alpha-Al2O3 (space group R-3c), Si on Al's site next to Si on Al's site, charge +1, spin 1/2, about C1 symmetry, nucleus: Si with 6 O at 1.70 to 1.89 Å, part of the defect, 3.77 Å from the atom with the most spin; HSE (remark: this charge is never the stable one); net spin on the atom (in its Voronoi cell): 0.006 electrons; net s spin on the atom (in its PAW sphere): 0.003 electrons; net p spin on the atom (in its PAW sphere): 0.002 electrons; net d spin on the atom (in its PAW sphere): 0.001 electrons
amorphous In-Ga-Zn oxide (In:Ga:Zn = 1:1:2), Zn atom (neighbours O at 1.85, 1.97 and 2.10 Å; H at 1.67 Å; nearest metal In at 3.03 Å; 1.67 Å from the defect) at an O vacancy holding one H (charge +1; as H on metal; the missing O was bonded to 2 In and 2 Zn; nearest metals Zn at 1.7 Å, In at 2.2 Å, In at 2.5 Å, Zn at 2.7 Å and Ga at 3.2 Å); HSE06 on r2SCAN geometries (remark: such values missed their lab check; a learned potential made the glass); quadrupole coupling C_Q of ⁶⁷Zn: -25.9 MHz; field-gradient asymmetry η: 0.84
amorphous Al₂O₃ on an amorphous In₃GaZn₂O₈ substrate, O atom (bonded to 1 H at 0.99 Å, 1 Al at 1.75 Å and 1 In at 2.17 Å; bonded to the added H; 0.7 Å into the amorphous In3GaZn2O8 from the interface) at an O vacancy with added H (charge +3; 1.2 Å into the amorphous In3GaZn2O8 from the interface) in a stack; r2SCAN ΔSCF on HSE06 geometries (remark: atoms' shifts narrowly missed their lab check; one small model of the interface; includes a wider rearrangement of the stack; atoms move off their sites; the passivant doesn't stay bonded at the defect); core-level O 1s binding-energy shift (relative to the mean line inside the amorphous In3GaZn2O8 without the defect): 3.45 eV
carbon-doped oxide (SiCOH) with one CH3 for every three Si (amorphous Si₃₀C₁₀O₅₅H₃₀ model), reaction Si-CH3 + HBr → Si-Br + CH4 of one molecule with one Si-CH3 bond, at one 1.83 Å bond picked for a low transition state, with the attacked Si bonded to 3 O and 1 C, and the leaving C to 3 H and 1 Si at angles of 110°, 110° and 112° to the bond; r2SCAN+rVV10 (remark: barely checked against measurements; the glass is a bond-switching model; probably about 0.2 eV too low, to judge by coupled cluster on molecules); transition-state energy (relative to the free gas and the empty glass): 1.38 eV; activation barrier (from the molecule's lowest state beside the bond): 1.61 eV
amorphous indium gallium zinc oxide (In:Ga:Zn = 3:2:1 in atomic ratio) with interstitial hydrogen, 174-atom sample no. 4; DD-PBE0 + transition-state theory with r2SCAN prefactors (remark: a learned potential made the glass; the activation energy is too high, to judge by measurements); log10 of the diffusivity's Arrhenius prefactor in cm²/s (charge +1, 100 to 400 °C): -1.6
TaC (tantalum monocarbide) (space group Fm3̄m, #225), free-standing 0.63 nm thick (110) film, 4 atomic layers; PBEsol on rescaled r2SCAN geometries; density of states at the Fermi level: 0.337 states/(eV atom)
hydroxylated α-cristobalite SiO₂(101) (single silanols, 4.9 OH/nm²), O atom (in C4H12NO3Si; bonded to 2 O; accepting an H bond from O) of the adsorbed product of the step O-SiH2(NHtBu)* + O3 → O-SiH(NHtBu)(OOOH)* (earlier: SiH2(NHtBu)2 binds at O-H and loses NHtBu as tBuNH2), coverage 0.61 per nm²; PBEsol ΔSCF on r2SCAN+rVV10 geometries (remark: its lab check passed, but had no case like this; the product may have lower forms; less sure, as electrons probably drifted into a level that the hole pulls down); core-level O 1s binding energy (from the vacuum level of the adsorbate-free surface, calibrated to one measured line): 541.08 eV; core-level O 1s binding-energy shift (relative to the substrate's own line): 3.14 eV
threefold-coordinated Si atom bonded to one Ge, one O and one Si near the interface of SiO₂ with Si₀.₅Ge₀.₅(001) pseudomorphically strained to Si, 0.7 Å into the Si0.5Ge0.5 from interface 2, total charge 0, reaction: Si-H + H′2 → Si-H′ + HH′; r2SCAN + transition-state theory with a kT/h prefactor (remark: one path at one site in one model; the reactants have a lower arrangement; the same calculation in HSE06 missed its lab check); log10 of the zero-point-corrected forward rate per second (at 125 °C): -6.4; log10 of the zero-point-corrected forward rate per second (at 400 °C): 1.7
N₂H₄* dissociation to 2 NH₂* on the Mo(321) surface covered with 12.6 NH per nm², 1.11 nm² cell; RPBE//rev-vdW-DF2 (remark: the barrier may be too high, as the path starts above the reactants' lowest state; any barrier to entering the layer is left out); energy of the transition state relative to the gas-phase reactant: 0.32 eV
monoclinic gallium(III) oxide, K_Ga, charge -1, spin 1/2, on the Ga site with 6 O at a mean 2.00 Å, about C1 symmetry, nucleus: Ga with 4 O at 1.81 to 1.91 Å, 1.91 Å from the atom with the most spin; HSE (remark: this charge is never the stable one); quadrupole coupling eQVzz/h of ⁶⁹Ga: 28.6 MHz; field-gradient asymmetry η: 0.39; net spin on the atom (in its Voronoi cell): -0.004 electrons; net s spin on the atom (in its PAW sphere): -0.004 electrons; net p spin on the atom (in its PAW sphere): -0.009 electrons; net d spin on the atom (in its PAW sphere): 0.005 electrons
the gas-phase ligand exchange Ni(CH2CHCH2)Cp + Al(C2H5)3 → Ni(C2H5)Cp + Al(CH2CHCH2)(C2H5)2; ωB97X-D3(BJ) (remark: spin-contaminated); transition-state entropy at 298 K and 1 bar (relative to the separated reactants, singlet path, step 2 of 2): -196.5 J/(mol K); zero-point contribution to the transition-state enthalpy (relative to the separated reactants, singlet path, step 2 of 2): 1.6 kJ/mol
monoclinic hafnia (space group P2₁/c, #14), W_Hf–Y_Hf center, charge -1, spin 1, about C1 symmetry, nucleus: Y with 7 O at 2.17 to 2.36 Å, part of the defect, 3.31 Å from the atom with the most spin; r2SCAN on HSE06 geometries; net spin on the atom (in its Voronoi cell): 0.002 electrons
amorphous InGaO_x (In/Ga = 2/1), Ga atom (bonded to 5 O; 2.91 Å from the defect) at interstitial H (charge +1; as a hydroxyl; nearest metals In at 2.5 Å, In at 2.7 Å, Ga at 2.7 Å, In at 2.7 Å and In at 2.9 Å); r²SCAN (remark: not checked against measurements; a learned potential made the glass; without the cell's charged background, about 0.2 eV higher per unit of positive charge; with the core hole its sign may differ); initial-state Ga 1s binding-energy shift (relative to its element's mean in the defect-free film): 0.05 eV; initial-state Ga 1s binding-energy shift (relative to the same atom without the defect): 0.16 eV
amorphous In-Zn oxide (In:Zn = 5:1), O atom (bonded to 4 In; to 3 In without the defect; 2.37 Å from the defect) at interstitial H (charge -1; as H on metal; nearest metals In at 1.9 Å, In at 1.9 Å, In at 2.3 Å, In at 3.0 Å and Zn at 3.6 Å); HSE06 on r2SCAN geometries (remark: such values missed their lab check; a learned potential made the glass; usually not the lowest form at this charge); quadrupole coupling C_Q of ¹⁷O: -1.85 MHz
P-4m2 InAlP₂ doped with 1.4×10²¹ cm⁻³ Si (12.5% of the In sites), ordered alloy, periodic array of neutral dopants, at the undoped r2SCAN lattice, no spin-orbit coupling; LAK on r2SCAN geometries (remark: the same calculation in HSE06 missed its lab check); calculated change in the band gap (undoped host with as many electrons in jellium): 0.000 eV
Ta(NMe2)5 adsorbed on fluorinated rutile SnO2(110), with 4.7 terminal F and 4.7 bridging F per nm², coverage 0.78 per nm², intact; r2SCAN+rVV10 (remark: the gap nearly closes, so it's sensitive to the cell and method); net Bader charge on the adsorbate: 0.98 e; vacuum level shift on adsorption: -4.10 eV; magnitude of the adsorbate's Hirshfeld spin moment: 0.98 μB
the reaction N(CH3)2* → CH3NCH2* + H* on Al-terminated NiAl(100); harmonic transition-state theory on RPBE//rev-vdW-DF2 (remark: the barrier may be too low, as DFT didn't follow the whole path); log10 of the forward rate constant in s⁻¹ (200 °C): 5.9; log10 of the forward rate constant in s⁻¹ (300 °C): 7.2; log10 of the forward rate constant in s⁻¹ (400 °C): 8.1; log10 of the backward rate constant in s⁻¹ (300 °C, per site at unit coverages): 2.8
rearranged form of amorphous InGaZnO4 with OH, then modified (added HCl: 0.9 per nm²), recoil ejection of InCl from the surface, kick along the outward normal to the group InCl as a whole, which has 5 In-O bonds to the surface and whose In lies 1.94 Å below the highest atom, 1.16 nm² cell at 0 K, one trajectory after a recoil of 10.08 eV, the departing fragment being the kicked atoms with any ligands that hung on them, less any that have broken away; r2SCAN molecular dynamics (remark: may be off, as the trajectory didn't conserve energy well; a learned potential made the glass); magnetic moment within the departing fragment's atomic spheres (at 176.8 fs): 0.00 μB; magnetic moment within the departing fragment's atomic spheres (at 233.8 fs): 0.00 μB; magnetic moment within the departing fragment's atomic spheres (at 285.92 fs): 0.00 μB; magnetic moment within the departing fragment's atomic spheres (at 342.76 fs): 0.00 μB
isolated Hf adatom on Cu(111); RPBE (remark: the same calculation in r2SCAN+rVV10 missed its lab check on barriers); hopping diffusion barrier in the easiest direction: 0.042 eV
the reaction Ru(Me-amd)2(CO)2* → Ru(Me-amd)(CO)2* + Me-amd* on Ru(10-15) precovered with 1.8 Me-amd per nm², 1.69 nm² cell, Me-amd: N,N'-dimethylacetamidinate; r2SCAN+rVV10//rev-vdW-DF2 (remark: the same calculation in rev-vdW-DF2 missed its lab check on clean surfaces' barriers; the barrier may be far too high, as the path may not begin at the reactant's lowest pose; it binds differently on the clean surface); energy of the transition state less that on the clean surface, both relative to the gas: 2.02 eV
fcc Rh Σ9 (221)[11̄0] symmetrical tilt grain boundary with Mo impurity, substituting for Rh 0.6 Å from the boundary plane, one solute atom per 0.87 nm²; r²SCAN (remark: this method missed its lab check); segregation energy from a substitutional site in bulk Rh (negative if bound): 0.11 eV
wurtzite zinc(II) oxide (space group P6₃mc, #186), N_O, charge +1, 2 unpaired electrons, no free-carrier scattering, 1e20 defects/cm³; PBEsol (partly with r2SCAN force constants) + T-matrix and Boltzmann transport (remark: the same calculation in r2SCAN missed its lab check on dopants that give free carriers; the defect's scattering is probably a little low; leaves out scattering by the defect's spin or reorientation; from a small supercell, whose images affect the defect strongly; sensitive to a small gap between the defect's levels); mean phonon-defect scattering rate (1.5 THz): 6.2 ns⁻¹; mean phonon-defect scattering rate (2 THz): 23 ns⁻¹; mean phonon-defect scattering rate (3 THz): 44 ns⁻¹; mean phonon-defect scattering rate (4 THz): 40 ns⁻¹
amorphous InGaO_x (In/Ga = 1/5), Ga atom (bonded to 4 O; 3.77 Å from the defect) at an O vacancy (charge +2; the missing O was bonded to 3 Ga; nearest metals Ga at 1.7 Å, Ga at 2.1 Å, Ga at 2.2 Å, Ga at 2.5 Å and Ga at 3.3 Å); r²SCAN (remark: such values missed their lab check; a learned potential made the glass); quadrupole coupling C_Q of ⁷¹Ga: -12.5 MHz; field-gradient asymmetry η: 0.71
beta-silicon nitride, C_Si–C_Si center, net spin 1 μB at charge +1 and 0 μB at charge 0, in a metastable form at charge 0; HISS (remark: the pair isn't bound at some charges; such barriers missed their lab check, and real ones can be far lower); classical capture barrier from the configuration-coordinate curves (hole capture at charge 0): 0.26 eV; Marcus capture barrier (hole capture at charge 0): 0.21 eV